Calculated properties

## strontium-doped Hf₀.₂₅Zr₀.₇₅O₂ in the polar Pca2_1 phase, Sr on 6.25% of cation sites with compensating V_O on 3.12% of O sites, fully relaxed Zr₂₃Hf₇Sr₂O₆₂ supercell, one special quasi-random structure
r2SCAN+rVV10 results
remark: not checked against measurements
polycrystalline bulk modulus in the Hill approximation: 193 GPa
Hill shear modulus, G_H: 96 GPa

## cation–anion codoped Pca2₁ Hf₀.₅Zr₀.₅O₂ (Sc on 6.25% of cation sites, H on 3.12% of anion sites), fully relaxed Hf₁₅Zr₁₅Sc₂O₆₂H₂ supercell, one special quasi-random structure
r2SCAN+rVV10 results
remark: not checked against measurements
polycrystalline bulk modulus in the Hill approximation: 216 GPa
Hill shear modulus, G_H: 111 GPa

## Al/P co-substituted Hf₀.₅Zr₀.₅O₂ (monoclinic, P21/c) with cation fractions of 6.25% and 6.25%, respectively, fully relaxed Hf₁₄Zr₁₄Al₂P₂O₆₄ supercell, one special quasi-random structure
r2SCAN+rVV10 results
remark: not checked against measurements; a more distorted form of the stress-free monoclinic phase is lower
polycrystalline bulk modulus in the Hill approximation: 193 GPa
Hill shear modulus, G_H: 86 GPa

## Ba/W co-substituted Hf₀.₅Zr₀.₅O₂ (monoclinic, P21/c) with cation fractions of 3.12% and 3.12%, respectively, fully relaxed Hf₁₅Zr₁₅BaWO₆₄ supercell, one special quasi-random structure
r2SCAN+rVV10 results
remark: not checked against measurements
polycrystalline bulk modulus in the Hill approximation: 161 GPa
Hill shear modulus, G_H: 93 GPa

## cation–anion codoped Pca2₁ ZrO₂ (La on 6.25% of cation sites, Cl on 3.12% of anion sites), fully relaxed Zr₃₀La₂O₆₂Cl₂ supercell, one special quasi-random structure
r2SCAN+rVV10 results
remark: not checked against measurements
polycrystalline bulk modulus in the Hill approximation: 185 GPa
Hill shear modulus, G_H: 97 GPa